Simulation summary

Formula & Space group & System & Functional & Result \\
\hline
Ta$_2$CrTiMn$_2$ & C2/m, No. 12 & - & DFT-PBEsol & N(E) within ~0.2 eV of E$_F$ 1.075 states/eV per atom; near-E$_F$ spin polarization 20.44 %; shear modulus (VRH average) 78.91 GPa; Young's modulus (Voigt–Reuss–Hill average) 212.2 GPa; maximum local spin moment 0.492 μ_B; Hill-averaged Poisson ratio 0.344 \\
Hf2TaN2 & R3m & - & DFT-PBEsol & N(E) within ~0.2 eV of E$_F$ 0.443 states/eV per atom; polarization-averaged intraband plasma energy 2.820 eV; free-carrier plasma energy in the ab plane 2.857 eV; intraband plasma frequency ω$_p$ (E ∥ c) 2.746 eV; mean ρ$_0$ × λ over crystal directions 19.77 10⁻¹⁶ Ω m²; ab-plane ρ × λ 19.93 10⁻¹⁶ Ω m² \\
Al$_3$C & R$\bar{3}$m, No. 166 & - & LDA (VWN) & N(E) within ~0.2 eV of E$_F$ 0.243 states/eV per atom; Fermi-surface average of v$_F$ 8.618 10⁵ m/s \\
Zr$_2$Al & I4/mcm, No. 140 & - & DFT (LDA) & N(E) within ~0.2 eV of E$_F$ 1.187 states/eV per atom \\
Ni$_2$AuAg & Fm$\bar{3}$m, No. 225 & using the Ni$_2$AuSn cell parameters & DFT-HSE06 & N(E) within ~0.2 eV of E$_F$ 0.787 states/eV per atom; near-E$_F$ spin polarization -69.69 %; maximum local spin moment 0.883 μ_B \\
Y$_2$Ru$_3$Ni & R$\bar{3}$m, No. 166 & - & DFT-PBEsol & N(E) within ~0.2 eV of E$_F$ 0.707 states/eV per atom; polarization-averaged intraband plasma energy 3.382 eV; free-carrier plasma energy in the ab plane 3.993 eV; mean ρ$_0$ × λ over crystal directions 18.43 10⁻¹⁶ Ω m²; ab-plane ρ × λ 13.35 10⁻¹⁶ Ω m² \\
Sc$_6$Al$_2$O & Fm$\bar{3}$m, No. 225 & - & DFT-HSE06 & N(E) within ~0.2 eV of E$_F$ 0.821 states/eV per atom \\
LaZnSi & Imma, No. 74 & - & vdW-DF2 & N(E) within ~0.2 eV of E$_F$ 0.561 states/eV per atom \\
CuIn$_3$Sb$_2$S$_2$ & P$\bar{4}$m2, No. 115 & - & DFT-r2SCAN & N(E) within ~0.2 eV of E$_F$ 0.154 states/eV per atom \\
Mg$_4$AlSn & P4/mmm, No. 123 & - & DFT-HSE06 & N(E) within ~0.2 eV of E$_F$ 0.292 states/eV per atom \\
MgYAg2Si2 & P-3m1 & - & DFT-HSE06 & N(E) within ~0.2 eV of E$_F$ 0.276 states/eV per atom \\
Ba$_2$Li$_3$Ge & R$\bar{3}$m, No. 166 & using the Ba$_2$Mg$_3$Ge cell parameters & DFT-HSE06 & N(E) within ~0.2 eV of E$_F$ 0.981 states/eV per atom \\
Ti$_4$TaV$_3$Mn$_2$ & Amm2, No. 38 & +3% [100] uniaxial strain, lateral dimensions fixed & DFT-r2SCAN & N(E) within ~0.2 eV of E$_F$ 1.235 states/eV per atom; energy relative to the unstrained structure 9.737 meV per atom; σ (uniaxial, tension positive) 6.870 GPa \\
HfGe & Fm$\bar{3}$m, No. 225 & - & DFT-PBEsol & N(E) within ~0.2 eV of E$_F$ 0.269 states/eV per atom; Fermi-surface average of v$_F$ 4.864 10⁵ m/s; polarization-averaged intraband plasma energy 2.858 eV; mean ρ$_0$ × λ over crystal directions 32.30 10⁻¹⁶ Ω m² \\
TaVB4 & P6/mmm & on the lattice of ScVB4 & DFT-HSE06 & N(E) within ~0.2 eV of E$_F$ 0.337 states/eV per atom \\
PtRhAl$_2$ & Fm$\bar{3}$m, No. 225 & - & MS2 & N(E) within ~0.2 eV of E$_F$ 0.651 states/eV per atom; Fermi-surface average of v$_F$ 4.717 10⁵ m/s \\